Within MACE-MPA-0 (machine-learned potential), Sc2GaAlO6 (R3) (+3% biaxial strain in the (0001) plane) is found to have an E_strained − E_unstrained of 22.14 meV atom⁻¹ and an average in-plane stress (σxx + σyy)/2 (tensile > 0) of 10.84 GPa.
Within vdW-DF, silver bismuth tetraiodide (Imma, No. 74) (+3% shear, axes [100] and [001]) is found to have an E_strained − E_unstrained of 0.665 meV atom⁻¹ and a shear stress σs of 0.161 GPa.
Within GGA-PBEsol, β-Cu₂BaS₂ (-1% [100] uniaxial strain) is found to have an E_strained − E_unstrained of 0.764 meV atom⁻¹ and a tension-positive uniaxial stress of -1.248 GPa.
Within GGA-PBE, Co₂NiSi₆ (cobalt nickel silicide) (P3̄m1, No. 164) (-2.4% equibiaxial strain in (0001)) (remark: doubtful) is found to have an E_strained − E_unstrained of 15.17 meV atom⁻¹.
Within r²SCAN, ordered Ge₀.₂₅Si₀.₇₅O₂ (C2/m, No. 12) (+2% equibiaxial strain in (010)) (remark: doubtful) is found to have an E_strained − E_unstrained of 9.190 meV atom⁻¹.
Within MACE-MPA-0 (machine-learned potential), a nanosheet of ScGe₂SbS₅ (+1.5% in-plane biaxial strain) is found to have an E_strained − E_unstrained of 2.787 meV atom⁻¹ and a mean in-plane stress (σxx + σyy)/2 (negative in compression) of 2.054 N/m.
Ge₃Si₂C (Imm2, No. 44) ([001] axis strained by +3%, remaining dimensions unchanged) was studied in LDA (remark: doubtful), where its E_strained − E_unstrained equals 8.128 meV atom⁻¹.
Within PET-OMat-S (machine-learned potential), PtPdNi₂Si₄ (platinum palladium nickel silicide) (Pm, No. 6) (+1.6% biaxial (001) strain at constant perpendicular cell length) is found to have an E_strained − E_unstrained of 7.363 meV atom⁻¹ and an average in-plane stress (σxx + σyy)/2 (tensile > 0) of 5.127 GPa.
scandium aluminate (R32, No. 155) (-2% equibiaxial strain in (0001)) was studied in GGA-PBE, where its E_strained − E_unstrained equals 11.71 meV atom⁻¹ and its average in-plane stress (σxx + σyy)/2 (tensile > 0) equals -8.890 GPa.
Ta2VC3 (Immm) (-1.2% biaxial strain in the (100) plane) was studied in PET-MAD-S 1.6 (machine-learned potential), where its E_strained − E_unstrained equals 4.952 meV atom⁻¹ and its average in-plane stress (σxx + σyy)/2 (tensile > 0) equals -6.485 GPa.
A sheet of WSeTe (+1% biaxial strain in its plane) was studied in Stillinger-Weber (force field), where its E_strained − E_unstrained equals 2.611 meV atom⁻¹ and its mean in-plane stress (σxx + σyy)/2 (negative in compression) equals 1.216 N/m.
intermetallic CoCuZn₄Hg₄ (Cmm2, No. 35) (-2.4% [100] uniaxial strain) was studied in SevenNet-0 (machine-learned potential), where its E_strained − E_unstrained equals 2.209 meV atom⁻¹ and its tension-positive uniaxial stress equals -1.445 GPa.